DFT results

| formula | space group | theory | E_f [eV atom⁻¹] |
|---|---|---|---|
| orthorhombic LaGaAl | Pnma, No. 62 | r2SCAN | -0.61 |
| monoclinic Na3Mg2NpS6 | C2/m, No. 12 | r2SCAN | -1.58 |